eulytite-type Bi<sub>4</sub>Ge<sub>3</sub>O<sub>12</sub>, antisite Ge on the Bi sublattice by DD-RSH-CAM (remark: further charges may be stable) => transition level (+1/−1) above E<sub>v</sub> 3.16 eV, transition level (+1/−1) below E<sub>c</sub> 2.93 eV
BaBiSbO6 (P-31c), Co on Bi's site by r2SCAN with HSE06 band edges (remark: further charges may be stable) => FWHM at 300 K of the luminescence from electron capture by a centre of charge +1 0.50 eV